Computed values

Task: estimate the r²SCAN result for Nb5Ir4Pd (P4/mmm, No. 123) (+1% uniaxial deformation along [001]).
Answer: unit cell dimension a 2.843 Å, c-axis length 19.78 Å, ρ_calc 13.91 g cm⁻³, average nearest-neighbor distance ⟨dNN⟩ 2.797 Å, d_min(Ir–first shell) 2.775 Å and longest Ir bond length in the first coordination shell 2.843 Å

Task: estimate the rev-vdW-DF2 result for YInCl6 (C2/m, No. 12).
Answer: strong-absorption edge at α = 10 × 10⁴ cm⁻¹ 3.896 eV, R at 589 nm 11.00 %, n at 589 nm 1.992, Im(ñ) at 589 nm 0.000, n at 193 nm 1.909 and Im(ñ) at 193 nm 0.928

Task: estimate the PBEsol result for CrFe2Pt (I-4m2, No. 119) (remark: doubtful; without LO-TO splitting).
Answer: highest phonon wavenumber at q = 0 (without LO–TO splitting) 264 cm^-1

Task: estimate the PET-OMAD-S (machine-learned potential) result for K2InYI6 (R3, No. 146).
Answer: lowest Γ-point phonon frequency excluding acoustic modes (imaginary reported as negative) 29.35 cm^-1